First-principles data

Q: What does LDA + Kubo-Greenwood on PBEsol geometries give for site-exchange disorder in titanium trialuminide (Al3Ti) in I4/mmm, tetragonal (D0_22-type, order parameter η = 0.75 (η = 1 ordered, η = 0 random), moments initialized parallel, no thermal atomic motion, isotropic average) (remark: not checked against measurements; relaxed without spin)?
A: The ρ0↑ (↑ = spin parallel to the starting moments) is 320 μΩ·cm and the ρ0↓ (↓ = spin antiparallel to the starting moments) is 320 μΩ·cm.

Q: What does r2SCAN + Kubo-Greenwood on PBEsol geometries give for B atoms randomly occupying interstitial sites in cobalt (Co) in P63/mmc, hexagonal (defect-to-lattice-site ratio 3.1:100, initial spin moments aligned parallel, no thermal displacements, directional average) (remark: not checked against measurements; functionals differ widely on it; this functional tends to overestimate metals' moments)?
A: The ρ0↑ (↑ = spin parallel to the starting moments) is 20 μΩ·cm and the ρ0↓ (↓ = spin antiparallel to the starting moments) is 59 μΩ·cm.